Computed values

At the r²SCAN+rVV10 level, Hg<sub>2</sub>ReO<sub>5</sub>(OH) (Cm, #8) shows an energy of formation of -1.10 eV/atom. According to r2SCAN meta-GGA, Ti<sub>8</sub>C<sub>5</sub> (R-3m, #166) has an absorption of a small sphere in water (400 to 700 nm) of 14 μm²/μm³ and an absorption of a small sphere in water (700 to 1350 nm) of 6.2 μm²/μm³. At the HSE06 hybrid DFT level, Tl<sub>3</sub>Cd<sub>2</sub>SbO<sub>6</sub> (C2/m, #12) shows a computed band gap of 1.43 eV. At the HSE06 hybrid DFT level, C21H13N3O2 (P-1) shows a computed band gap of 2.68 eV.